Simulation summary

Calculations on HfO$_{2}$ (polar orthorhombic, Pca2_1) with Ca on 3.12% of cation sites and O-site vacancies of which 1.56% of O sites are compensating and 3.12% uncompensated (zero external stress, single Hf$_{31}$CaO$_{61}$ SQS cell, concerted ferroelectric switching by O migration across the cation layers via Pbcm) with DFT (r2SCAN) (remark: the same calculation in r2SCAN+rVV10 missed its lab check; real films switch at far lower fields) yield an intrinsic coercive field from the path's steepest slope (forward) of 19.0 MV/cm and an intrinsic coercive field from the path's steepest slope (backward) of 18.0 MV/cm.